Simulation summary

r2SCAN+U predicts that Sc7V9O24 (P1) (remark: the magnetic order is undecided) has a net moment of 0.5 μB per atom. DFT (r2SCAN) predicts that Ru3Al2Si4 (Cmcm) has a net moment of 0.0 μB per atom. DFT (r2SCAN) gives defect chalcopyrite mercury thiogallate a net moment of 0.0 μB per atom. DFT (r2SCAN) gives MnPd7 (Fm-3m, #225) a net moment of 0.8 μB per atom. DFT (r2SCAN) gives NaScTiO4 (Pmc2_1, #26) a net moment of 0.0 μB per atom. DFT (r2SCAN) predicts that Ba2FeUO6 (Fm-3m, #225) has a net moment of 0.6 μB per atom. DFT (r2SCAN) predicts that Cu4SnP10 (R3m, #160) has a net moment of 0.0 μB per atom. DFT (r2SCAN) predicts that D019 WCo3 (P63/mmc) has a net moment of 0.0 μB per atom. r2SCAN+U+rVV10 gives MnFeSiO4 (Pnma) a net moment of 0.0 μB per atom. DFT (r2SCAN) gives ErCu4Hg (F-43m, #216) (remark: 4f moments left out) a net moment of 0.0 μB per atom. DFT (r2SCAN) predicts that Mn15Co4Ga (P4/mmm, #123) has a net moment of 1.2 μB per atom. hybrid DFT (HSE06) predicts that MgZnO2 (P3m1) has a net moment of 0.0 μB per atom.